Calculated properties

Within Stillinger-Weber (force field), Zn2SeTe (space group No. 160) is found to have a cell volume per atom of 26 A^3/atom.
ZnO2 (space group No. 136) was studied in DFT-LDA, where its cell volume per atom equals 10 A^3/atom.
Tl2CaPbBr6 (space group Fm-3m) was studied in vdW-DF-cx (remark: doubtful: it includes the strain energy of another functional's geometry), where its formation energy per atom equals -1.4 eV per atom.
PtMn4TaC2 (space group No. 71) was studied in hybrid DFT (HSE06) (remark: doubtful: it relaxed to a cell whose proportions differ from the given one's by over 8%), where its net spin moment equals 1.9 Bohr magnetons per atom.
AlCu2Co2Ir (space group No. 44) (pressurized to 6 GPa) was studied in hybrid DFT (HSE06), where its theoretical bandgap energy equals 0.0 eV.
HfOI2 (space group R3m) (at 1 GPa) was studied in HSE06+D3, where its change in cell volume equals -3.641 %.
NbAs2 (space group No. 12) (starting from the C2 structure) was studied in DFT-LDA, where its E − E(C2/m) equals 0.00 meV/atom.
CaSrBa2P2O (space group No. 67) was studied in B1WC, where its theoretical bandgap energy equals 1.4 eV.
Within TASK, SnBa2Te3 (space group No. 15) is found to have a theoretical smallest direct gap of 2.661 eV.
TaLa3S7 (space group No. 63) (under biaxial strain of +3% in the (001) plane, other dimensions fixed) was studied in DFT (PBEsol), where its strain energy per atom equals 18.92 meV/atom and its average in-plane stress (σxx + σyy)/2 (tensile > 0) equals 4.355 GPa.
Within SCAN, GaIn3As3P (space group No. 123) (-1.2% equibiaxial strain in (001)) is found to have a theoretical bandgap energy of 0.0 eV.
Within hybrid DFT (HSE06), TlRbLi2TeSe (space group Pm) (+3% biaxial strain in the (001) plane) is found to have a theoretical smallest direct gap of 2.226 eV.